First-principles data

DFT-r2SCAN run on Sc3MnC4 (Immm) finished: density ρ = 4.33 g/cm³, decomposition energy (negative if stable) = -32 meV per atom, cohesive energy per atom = 6.27 eV atom⁻¹, total DOS at the Fermi energy = 0.25 per eV per atom
r²SCAN+rVV10 run on Pnma Ni2Si(001) on F-43m YNiSb(110) finished: minimum atom–atom distance between film and substrate = 2.29 Å, interface dipole Δ = 1.14 eV